rev-vdW-DF2 gives a free-standing 2D crystal of Bi3SbTe6 (Pm) (N = 2 layers) a hole effective mass (harmonic mean over directions) of 0.258 m0.

PBEsol predicts that LuScY2O6 (Cm) (remark: doubtful) has a hole effective mass (harmonic mean over directions) of 1.358 m0.

rev-vdW-DF2 gives In2GaAl3P6 (Cm) a hole effective mass (harmonic mean over directions) of 0.255 m0.

PBEsol gives CsAlS2 (C2/c) a hole effective mass (harmonic mean over directions) of 1.815 m0, a Hill shear modulus of 8.60 GPa, a VRH Young's modulus of 22.10 GPa, a highest Γ-point phonon frequency of the simulation cell of 519.0 cm⁻¹, a Poisson's ratio from the Hill-averaged bulk and shear moduli of 0.284 and a longitudinal wave velocity of the polycrystalline aggregate of 3.034 km/s.

r²SCAN gives Mg2CdHg3Te6 (C2) a hole effective mass (harmonic mean over directions) of 0.179 m0 and a formation energy referenced to the I-4m2 phases of MgHg2Te3 and MgCd2Te3 of 1.347 meV/atom.

LDA+SOC predicts that CsKGe2I6 (R3m) has a hole effective mass (harmonic mean over directions) of 0.203 m0.

PBE gives Cs2Tl2Cl3F3 (R3m) a hole effective mass (harmonic mean over directions) of 1.081 m0.

PBEsol gives In4P3As (Cm) a hole effective mass (harmonic mean over directions) of 0.094 m0, a Hill shear modulus of 30.65 GPa, a VRH Young's modulus of 79.43 GPa, a Poisson's ratio from the Hill-averaged bulk and shear moduli of 0.296 and a calculated Vickers hardness (empirical relation) of 4.628 GPa.

PBE+D3 gives Li2CdCl4 (Fd-3m) a hole effective mass (harmonic mean over directions) of 1.464 m0, a Hill shear modulus of 9.42 GPa, a VRH Young's modulus of 25.81 GPa, an elastic stiffness constant C11 of 37.45 GPa, an elastic stiffness constant C12 of 31.19 GPa and an elastic stiffness constant C44 of 18.86 GPa.

r²SCAN predicts that Bi2Sb2S3Te3 (Cm) has a hole effective mass (harmonic mean over directions) of 0.240 m0.

PBE gives SnGeSi6O16 (Fmmm) a hole effective mass (harmonic mean over directions) of 1.370 m0 and a formation energy referenced to the Pmmm phases of GeSi3O8 and SnSi3O8 of -1.226 meV/atom.

LDA predicts that MgZn3S3Te (Amm2) has a hole effective mass (harmonic mean over directions) of 0.269 m0 and a formation energy referenced to the Amm2 phases of Zn4S3Te and Mg4S3Te of -26.45 meV/atom.